First-principles data

Ba2 O6 Ti1 Zr1 (space group Fm-3m, No. 225) by r²SCAN -> frequency of the most intense IR-active phonon 121 cm-1, integrated IR intensity (strongest peak) 14052 km/mol, sum of IR intensities 17142 km/mol, maximum polar-mode LO frequency ωLO 681 cm-1
Sr3MgSiN4 (space group Pnna) by r²SCAN -> frequency of the most intense IR-active phonon 647 cm-1, integrated IR intensity (strongest peak) 1393 km/mol, sum of IR intensities 8552 km/mol, maximum polar-mode LO frequency ωLO 790 cm-1
Cs1 Dy1 S4 Si1 (space group P2₁2₁2₁, No. 19) by r2SCAN+rVV10 and r2SCAN -> frequency of the most intense IR-active phonon 501 cm-1, integrated IR intensity (strongest peak) 401 km/mol, sum of IR intensities 2149 km/mol, maximum polar-mode LO frequency ωLO 588 cm-1
inverse weberite MnGaF₅·2H₂O by r2SCAN+U and HSE06 -> frequency of the most intense IR-active phonon 3627 cm-1, integrated IR intensity (strongest peak) 2050 km/mol, sum of IR intensities 6345 km/mol, maximum polar-mode LO frequency ωLO 3677 cm-1
Ba1 F6 Sn2 (space group C2/c, No. 15) by r²SCAN -> frequency of the most intense IR-active phonon 366 cm-1, integrated IR intensity (strongest peak) 475 km/mol, sum of IR intensities 2538 km/mol, maximum polar-mode LO frequency ωLO 492 cm-1
Mn1 O6 Ta1 W1 (space group P4₂nm, No. 102) by r2SCAN+U and HSE06 -> frequency of the most intense IR-active phonon 517 cm-1, integrated IR intensity (strongest peak) 4388 km/mol, sum of IR intensities 14036 km/mol, maximum polar-mode LO frequency ωLO 863 cm-1
Se4 V2 Zr1 (space group Cm, No. 8) by r2SCAN and PBEsol+U -> frequency of the most intense IR-active phonon 176 cm-1, integrated IR intensity (strongest peak) 281 km/mol, sum of IR intensities 1456 km/mol, maximum polar-mode LO frequency ωLO 283 cm-1
O8 Sr2 Zr3 (space group C2/m, No. 12) by r²SCAN -> frequency of the most intense IR-active phonon 291 cm-1, integrated IR intensity (strongest peak) 2881 km/mol, sum of IR intensities 12272 km/mol, maximum polar-mode LO frequency ωLO 669 cm-1
Ag1 La1 Mg1 Te3 (space group P2₁/m, No. 11) by r2SCAN+rVV10 and r2SCAN -> frequency of the most intense IR-active phonon 162 cm-1, integrated IR intensity (strongest peak) 466 km/mol, sum of IR intensities 1797 km/mol, maximum polar-mode LO frequency ωLO 228 cm-1
O7 P2 Ti1 (space group Pa-3, No. 205) by r²SCAN -> frequency of the most intense IR-active phonon 1072 cm-1, integrated IR intensity (strongest peak) 8725 km/mol, sum of IR intensities 18205 km/mol, maximum polar-mode LO frequency ωLO 1285 cm-1
Ag1 C1 O2 (space group P2₁/c, No. 14) by r²SCAN -> frequency of the most intense IR-active phonon 1576 cm-1, integrated IR intensity (strongest peak) 1111 km/mol, sum of IR intensities 1721 km/mol, maximum polar-mode LO frequency ωLO 1665 cm-1
Ca1 N4 Si2 Zn1 (space group I-4, No. 82) by r²SCAN -> frequency of the most intense IR-active phonon 704 cm-1, integrated IR intensity (strongest peak) 2950 km/mol, sum of IR intensities 9131 km/mol, maximum polar-mode LO frequency ωLO 999 cm-1
Au1 Ga1 Te4 Zn2 (space group I-42m, No. 121) by r2SCAN+rVV10 and r2SCAN -> frequency of the most intense IR-active phonon 202 cm-1, integrated IR intensity (strongest peak) 353 km/mol, sum of IR intensities 1074 km/mol, maximum polar-mode LO frequency ωLO 220 cm-1
TiO₂-II (space group Pbcn, No. 60) by r²SCAN -> frequency of the most intense IR-active phonon 201 cm-1, integrated IR intensity (strongest peak) 1576 km/mol, sum of IR intensities 6824 km/mol, maximum polar-mode LO frequency ωLO 850 cm-1
F1 O1 Y1 (space group Pbca, No. 61) by r²SCAN -> frequency of the most intense IR-active phonon 258 cm-1, integrated IR intensity (strongest peak) 323 km/mol, sum of IR intensities 1772 km/mol, maximum polar-mode LO frequency ωLO 595 cm-1
Li2FeBr4 (space group Cmmm) by r2SCAN+U and HSE06 -> frequency of the most intense IR-active phonon 195 cm-1, integrated IR intensity (strongest peak) 474 km/mol, sum of IR intensities 1726 km/mol, maximum polar-mode LO frequency ωLO 318 cm-1
Ag3 S3 Y1 (space group R-3, No. 148) by r²SCAN -> frequency of the most intense IR-active phonon 233 cm-1, integrated IR intensity (strongest peak) 1362 km/mol, sum of IR intensities 2628 km/mol, maximum polar-mode LO frequency ωLO 306 cm-1
La2 O2 Se1 (space group I4/mmm, No. 139) by r²SCAN -> frequency of the most intense IR-active phonon 307 cm-1, integrated IR intensity (strongest peak) 2692 km/mol, sum of IR intensities 4313 km/mol, maximum polar-mode LO frequency ωLO 549 cm-1
LaMnTeO6 (space group C2/c) by r2SCAN+U and HSE06 -> frequency of the most intense IR-active phonon 503 cm-1, integrated IR intensity (strongest peak) 1172 km/mol, sum of IR intensities 7155 km/mol, maximum polar-mode LO frequency ωLO 756 cm-1
F6 In1 Ru1 (space group R-3, No. 148) by r2SCAN and HSE06 -> frequency of the most intense IR-active phonon 515 cm-1, integrated IR intensity (strongest peak) 1120 km/mol, sum of IR intensities 2222 km/mol, maximum polar-mode LO frequency ωLO 624 cm-1
Cs2CaTa6Cl18 (space group R-3) by r²SCAN -> frequency of the most intense IR-active phonon 214 cm-1, integrated IR intensity (strongest peak) 778 km/mol, sum of IR intensities 3423 km/mol, maximum polar-mode LO frequency ωLO 327 cm-1
Hg2 Se4 Sn1 (space group I-4, No. 82) by r2SCAN+rVV10 and r2SCAN -> frequency of the most intense IR-active phonon 129 cm-1, integrated IR intensity (strongest peak) 407 km/mol, sum of IR intensities 1263 km/mol, maximum polar-mode LO frequency ωLO 246 cm-1
KNaNbOF5 (space group Pna21) by r²SCAN -> frequency of the most intense IR-active phonon 536 cm-1, integrated IR intensity (strongest peak) 474 km/mol, sum of IR intensities 2594 km/mol, maximum polar-mode LO frequency ωLO 959 cm-1
In2Cr3F8 (space group P-1) by r2SCAN+U+rVV10 and HSE06 -> frequency of the most intense IR-active phonon 513 cm-1, integrated IR intensity (strongest peak) 816 km/mol, sum of IR intensities 3667 km/mol, maximum polar-mode LO frequency ωLO 594 cm-1